First-principles data

Intact adsorbed CO2 on bare cubic TaN(100), distorted (coverage 0.65 per nm²) was studied in r2SCAN on r2SCAN+rVV10 geometries (remark: the thin slab distorts; the surface is metastable, as it has a lower form; a bond of the surface opens), where its work function with the adsorbate present equals 3.87 eV.